[DD-r²SCANH] H2HfSe (space group No. 160), under biaxial strain of -2.25% in the (0001) plane, other dimensions fixed: theoretical lowest direct band-gap energy E_dir = 1.259 eV
[r2SCAN] AsB4PSb2 (space group No. 25): theoretical lowest direct band-gap energy E_dir = 0.399 eV
[PBEsol] Cu2Ga2STe3 (space group No. 5), +1% isotropic strain within the (001) plane: theoretical lowest direct band-gap energy E_dir = 0.325 eV
[WC] CsRb2KH4 (cesium rubidium potassium hydride) (space group No. 123), -1.5% isotropic strain within the (001) plane: theoretical lowest direct band-gap energy E_dir = 2.098 eV